Computed values

crystal & theory & distance to the nearest Ru atom (at the easiest hop's saddle) [Å] & height above the clean surface's outermost atom (at the easiest hop's saddle) [Å] & Bader charge (at the easiest hop's saddle) [e] & magnitude of its Hirshfeld spin moment (at the easiest hop's saddle) [μB] \\
\hline
F monomer on Ru(0001) & r2SCAN+rVV10 & 2.15 & 1.70 & -0.66 & 0.00 \\